Computed values

At the DFT-r2SCAN level, SrTeO3 [P21/m] shows a mean electron effective mass of 1.22 m_e.
At the PBE+D3(BJ) level, Mg3CdH6F2 [Amm2] shows a mean electron effective mass of 0.48 m_e.
At the GLLB-SC level, monoclinic Mo2S2SeTe [#8] (remark: doubtful) shows a mean electron effective mass of 0.57 m_e.
According to DFT (LDA), a sheet of 2H-WTe2 [P63/mmc] (1 layer) has a mean electron effective mass of 0.30 m_e.
At the DFT-PBEsol level, monoclinic Mg2SnGe5O8 [#6] shows a mean electron effective mass of 0.48 m_e.
At the r2SCAN+D4 level, a 2D slab of beta-GaSe (3 layers) (remark: doubtful) shows a mean electron effective mass of 0.33 m_e.
According to PBEsol+D3(BJ), a 2D slab of triclinic H5As3O10 [#2] (2 layers) has a mean electron effective mass of 0.68 m_e.
According to DFT (LDA), a 2D slab of monoclinic SiS2 [#14] (3 layers) has a mean electron effective mass of 0.78 m_e.
At the rev-vdW-DF2 level, a sheet of MgP2SnS6 [C2] (2 layers) shows a mean electron effective mass of 0.68 m_e.
According to PBE+D3(BJ), a 2D slab of trigonal WSSe [#164] (2 layers) has a mean electron effective mass of 0.58 m_e.
At the DFT-PBEsol level, cubic Sr2ZnTeO6 [#225] shows a mean electron effective mass of 0.24 m_e.
According to PBE+D3(BJ), a 2D slab of monoclinic BiSb3Se4Te2 [#6] (1 layer) has a mean electron effective mass of 0.10 m_e.
According to PBE+D3, Na2Ba6BiSbO12 [R-3] has a mean electron effective mass of 0.68 m_e.
At the rev-vdW-DF2 level, a 2D slab of orthorhombic GeS [#62] (2 layers) shows a mean electron effective mass of 1.33 m_e.
At the WC level, cubic Al4Sb3As [#215] shows a mean electron effective mass of 0.17 m_e.
According to revPBE, monoclinic Sc4AlGaN6 [#8] has a mean electron effective mass of 0.57 m_e.
According to DFT-PBEsol, monoclinic KLiNb2O6 [#5] (remark: doubtful) has a mean electron effective mass of 2.76 m_e.
At the DFT-PBEsol level, rhombohedral MgZnSn2O6 [#146] shows a mean electron effective mass of 0.24 m_e.
According to PBE+D3(BJ), monoclinic In4Se3S [#8] has a mean electron effective mass of 0.09 m_e.
At the PBEsol+D3(BJ) level, a 2D slab of rhombohedral MgGeBr6 [#146] (1 layer) (remark: doubtful) shows a mean electron effective mass of 1.82 m_e.
At the PBE+D3(BJ) level, a 2D slab of monoclinic HfZrSe4 [#12] (1 layer) (remark: doubtful) shows a mean electron effective mass of 0.30 m_e.
According to DFT-PBEsol, HfZrTiGeO8 [P2] (remark: doubtful) has a mean electron effective mass of 1.13 m_e.
According to DFT (LDA), monoclinic GaAl5As2P4 [#6] (remark: doubtful) has a mean electron effective mass of 0.33 m_e.
At the PBE+D3(BJ) level, monoclinic Zn2SnSiN4 [#7] shows a mean electron effective mass of 0.20 m_e.